At the r²SCAN level, platinum on the silicon site at the undissociated screw dislocation in cubic elemental silicon (Fd3̄m) (Burgers vector 1/2⟨110⟩, line along ⟨110⟩, core structure: glide set, reconstructed with a double period, one defect per 15.4 Å of line) (remark: not checked against measurements) shows a +1/0 charge-state transition energy in the bulk crystal, away from the dislocation, referenced to the bulk valence band edge of 0.25 eV and a 0/-1 charge-state transition energy in the bulk crystal, away from the dislocation, referenced to the bulk valence band edge of 0.66 eV. According to ωB97M-V/SMD//B3LYP-D4, aqueous-phase scission of the gallium–arsenic bond in Ga(OH)₂(H₂O)-AsH₂ (a molecular model for GaAs) by HF (2 further explicit waters, etchant at 1 mol/L, a path on which the metal first binds the new group) (remark: this method missed its lab check; the metal has fewer neighbors than in many solids, so may react far more easily than its film; the metal may hold too few waters; ωB97M-V's barriers on metals are below measured ones) has a ΔE‡_elec(gas) contribution to ΔG‡ (25 °C) of 122.3 kJ/mol, a continuum solvation component of the Gibbs free energy barrier at 25 °C of -34.7 kJ/mol, a zero-point component ΔE_ZPE of the Gibbs activation energy at 25 °C of -12.6 kJ/mol, a thermal enthalpy contribution to the Gibbs free energy of activation at 25 °C of -2.9 kJ/mol and an entropic barrier −TΔS‡ at 25 °C of 6.9 kJ/mol. According to HSE06 (partly with r2SCAN force constants) + T-matrix and Boltzmann transport, Ag incorporated on the Ge sublattice (Ag_Ge) in zinc-blende Ge₀.₅Si₀.₅ (F4̄3m) (ordered model, charge -1, no free-carrier scattering, 1e20 defects/cm³) (remark: the same calculation in r2SCAN missed its lab check on dopants that give free carriers; rough, as its electronic state depends on the k-points; the real, disordered material conducts heat much less well; the force constants are rough) has a lattice thermal conductivity suppression (1 − κ_L/κ_L,0) at 300 K of 77 % and an excess thermal resistivity at 300 K of 25 m K/kW. At the rev-vdW-DF2 level, the SiH₃ adsorbate on a tetragonal WSi₂(112) slab with Si termination and a pre-existing Si adlayer of 7.2 atoms/nm² (1.24 nm² cell) (remark: the surface itself rearranges) shows a shortest bond from adsorbate Si to surface Si of 2.35 Å and a max. Si-H bond length (adsorbate) of 1.50 Å. According to finite-field PBEsol, those unreacted O-H bonds that were held in place (6 per cell) around the step O-H* + MoO2Cl2 → O-MoO2Cl* + HCl on hydroxylated MgO(111), with 13.1 bridging OH per nm² (0.9 nm² cell) (remark: not checked against measurements; each bond is taken as a local mode) has a total IR intensity of their stretching modes before the reaction step (electric field normal to the surface) of 14 km/mol. According to r2SCAN on r2SCAN+rVV10 geometries, a C atom (in C4H10Ga; bonded to 3 H and C; one of 2 alike) of the adsorbed product of the step O-H* + GaEt3 → O-GaEt2* + C2H6 on hydroxylated bixbyite In2O3(111), with 3.4 bridging OH per nm² (coverage 0.56 per nm²) (remark: the product may have lower forms) has a ground-state partial charge on C from Bader analysis of 0.09 e, a Bader charge of C with the core hole (hole charge included) of -1.06 e, a change in adsorbate Bader electron population from the ground state to the core-hole state (overestimates electron transfer) of 0.10 and a CLS_max − CLS_min for C 1s over like atoms (initial state) of 0.29 eV. According to HISS, an Se_As substitution at an As dangling-bond site (one As, one Ga and one In back-bond) near the Al₂O₃/As-terminated In₀.₅Ga₀.₅As(001) interface (0.9 Å into the In0.5Ga0.5As from interface 1, the upper As-terminated (001) face of In0.5Ga0.5As against Al2O3) (remark: one site in one model; one charge is only metastable; the same calculation in HSE06 missed its lab check) has an E(0/-1) − E_V, with E_V of In₀.₅Ga₀.₅As of 0.94 eV. At the r²SCAN level, an O atom (bonded to 2 In and 1 Ga; 2.94 Å from the defect) at an O vacancy with one H 3.5 Å away (charge -1; as H on metal; the missing O was bonded to 1 Ga and 3 Zn; the metals nearest to the vacant site are Zn at 1.5 Å, Ga at 1.7 Å, Zn at 2.0 Å, In at 3.3 Å and Ga at 3.5 Å) in amorphous In-Ga-Zn-O (In:Ga:Zn = 3:2:1) (remark: such values missed their lab check; a learned potential made the glass; metals trap two of the electrons, and in HSE06 such forms are almost never as stable as charge +1) shows a nuclear quadrupole coupling constant C_Q of ¹⁷O of 5.54 MHz and an asymmetry η_Q of the quadrupole coupling tensor of 0.44. According to r2SCAN-D4//ωB97X-D3(BJ), the gas-phase dissociative ionization e⁻ + AlMe2(SMe) → AlMe2 + SMe⁺ (rearranged) + 2 e⁻ (remark: not checked against measurements) has a thermochemical reaction threshold ΔE(0 K) of 11.77 eV. At the PBEsol ΔSCF on r2SCAN geometries level, an added F atom (bonded to 1 Si at 1.65 Å and 1 Ti at 2.21 Å with an angle of 128°; 2.0 Å into the amorphous SiO2 from the electrode's outer plane) at F on O's site (2.0 Å into the amorphous SiO2 from the electrode's outer plane) in a stack of amorphous SiO₂ sandwiched between TiN(001) electrodes with 1.7 additional O atoms/nm² (remark: atoms' shifts narrowly missed their lab check; one small model of the interface; the oxide's binding energies are probably too high) shows a F 1s BE (vs. E_F, calibrated to one measured line) of 686.98 eV. According to r2SCAN on HSE06 geometries, the complex formed by Mg incorporated on the In sublattice and antisite P on the In sublattice (Mg_In–P_In) in zinc-blende indium monophosphide (F4̄3m) (charge 0, spin 1/2, about C1 symmetry, nucleus: P with 1 P at 2.27 Å and 3 In at 2.61 to 2.68 Å, 4.0 Å from the atom with the most spin) (remark: the isotropic part lacks core polarization) has an isotropic ³¹P hyperfine coupling constant of 97.2 MHz and a ³¹P anisotropic hyperfine coupling constant b (A∥ = a + 2b) of 16.8 MHz. According to PBEsol on rescaled r2SCAN geometries, an excess oxygen atom in a-TiB₂ (in one cell, at the most stable site, with nearby atoms B 1.47, Ti 1.96, Ti 1.97, Ti 2.04 Å away, without zero-point energy) (remark: not checked against measurements; a learned potential made the glass) has a dissolution energy per atom from gaseous triplet O₂ at the most stable site of -3.44 eV.